First-principles data

formula; symmetry; method; directionally averaged hole effective mass (harmonic mean) [mₑ]; mixing enthalpy with respect to Pm Mg3ZnO4 and Pm Mg3CdO4 [meV atom⁻¹]
Mg6ZnCdO8; Cm; PBEsol; 1.136; 4.046